DFT results

USbBi in #129 (under biaxial strain of +3.6% in the (001) plane) was studied in LDA+SOC, where its magnetic moment equals 0.00 μB/atom.
antiperovskite Lu3AlC in Pm-3m was studied in WC, where its density of states within about 0.2 eV of the Fermi level equals 0.206 states/eV per atom.
Within AM05+SOC, Ba<sub>2</sub>MnNbO<sub>6</sub> in #225 (NM calculation) (remark: doubtful: it includes the strain energy of another functional's geometry) is found to have an energy relative to the ferromagnetic start of 759.8 meV per Mn atom.
CaAl<sub>2</sub>Sb<sub>2</sub> in #166 was studied in PET-OMAD-S (machine-learned potential), where its shear modulus (Hill average) equals 28.75 GPa, its Young's modulus (Hill average) equals 71.85 GPa, its elastic constant C11 equals 96.23 GPa, its elastic constant C12 equals 24.51 GPa, its elastic constant C13 equals 29.72 GPa and its elastic constant C33 equals 72.60 GPa.
Within Stillinger-Weber (force field), ordered Hg<sub>0.4</sub>Zn<sub>0.6</sub>S in #160 (remark: without LO-TO splitting) is found to have a highest zone-center phonon of 454 cm-1.
Within DFT-LDA, Fe<sub>7</sub>Ni<sub>2</sub> in #164 is found to have a density of states within about 0.2 eV of the Fermi level of 1.210 states/eV per atom, a spin polarisation near the Fermi level of -60.45 % and a largest spin moment on one atom of 2.612 μB.
Within DFT (PBEsol), ordered Hf<sub>0.5</sub>Ti<sub>0.5</sub>ZrO in #1 (at 3 GPa) is found to have a density of states within about 0.4 eV of the Fermi level of 0.400 states/eV per atom.
Ta<sub>3</sub>Bi<sub>4</sub> in #139 (using the Ta<sub>3</sub>Sb<sub>4</sub> cell parameters) was studied in r2SCAN meta-GGA, where its mean distance to the nearest neighbour equals 2.905 Å and its mean distance from the Bi site to its 14 nearest neighbours equals 3.240 Å.
Sr<sub>2</sub>TaO<sub>4</sub> in #139 was studied in HSE03, where its density of states within about 0.2 eV of the Fermi level equals 0.298 states/eV per atom.
SrB2PbO6 in R-3 (-1.5% biaxial strain in the (0001) plane) was studied in r2SCAN meta-GGA, where its volume equals 12.6 Å³/atom.
CoGa<sub>2</sub>O<sub>6</sub> in #58 (AFM, alternating (001) planes) was studied in HSE06 hybrid DFT, where its calculated smallest direct gap equals 0.712 eV and its largest spin moment on one atom equals 0.823 μB.
Within PET-OMAD-S+D3(BJ) (machine-learned potential), ordered AlSe<sub>0.5</sub>S<sub>0.5</sub> in #11 is found to have a formation energy of -0.74 eV/atom.